Simulation summary

N4Si3, migration of the Li interstitial, β-phase, +1 charge state by CCSD(T) embedded in RPA+ (remark: In this method r2SCAN's two structures are level within 0.03 eV, so they probably aren't its own minimum and saddle, and its own barrier may be higher; this method missed its lab check) => E_mig for diffusion along [0 0 1] 0.03 eV